Simulation summary

crystal	space group	case	functional	remark	result	observed
Ga3In3S2Se4	Cm, #8	uniaxial [100] strain of -1%	LDA	-	conduction-band effective mass 0.09 m_e	-
ordered In0.5Al0.5Sb	R3m, #160	-	PET-OMat-S (machine-learned potential)	-	lowest q = 0 optical phonon frequency ν_opt (minus sign if imaginary) 35.91 cm⁻¹	-
cubic hafnium dioxide	-	-	GW (G₀W₀@PBE)	-	theoretical energy gap 5.20 eV	HfO2 (phase not stated): band gap = 5.6 eV (approximate, gate dielectric)
orthorhombic cesium lead tribromide	-	-	PBE0@PBE	-	theoretical lowest direct band-gap energy E_dir 4.588 eV	-
SnSe2	-	sheet	PBE+D3(BJ)	-	E_vac − E_VBM 5.96 eV	-
Hf2TaTiO8	Pmm2	-	LDA	doubtful	electronic DOS in a window of about ±0.4 eV centered on the Fermi energy 0.308 states/eV per atom; spin polarization around the Fermi energy 48.95 %	-
GaTlMg10	C2, #5	-3% biaxial strain parallel to (001)	SevenNet-l3i5 (machine-learned potential)	-	strain energy 4.947 meV atom⁻¹; mean biaxial stress (tension positive) -1.173 GPa	-
In4PAs2Sb	Pmm2, #25	-	mBJ	-	directionally averaged hole effective mass (harmonic mean) 0.114 m_e	-